crystal	system	functional	length of the O–H bond [Å]	length of the O–Si bond [Å]	length of the O-Al bond to the adsorbed species [Å]	H···O distance of the donated hydrogen bond [Å]
α-cristobalite SiO2(101) with 4.9 single silanols per nm²	surface O atom (bonded to H and Si, and to Al of the adsorbate; donating an H bond to O; 0.1 Å below the adsorbate-free surface's top heavy atom) beside intact adsorbed AlMe2Cl, coverage 0.61 per nm²	r2SCAN+rVV10	0.99	1.68	1.93	1.94